Computed values

crystal & space group & theory & result & lab value \\
\hline
wurtzite cadmium monosulfide & #186 & HSE06+D3 & theoretical direct band gap 2.28 eV; density ρ 4.89 g/cm3 & band gap 2.42 eV (hexagonal), density 4.82 g/cm³ (hexagonal, 298 K) \\
Ra4TiO6 & Cmcm & hybrid DFT (HSE06) & theoretical direct band gap 3.84 eV & - \\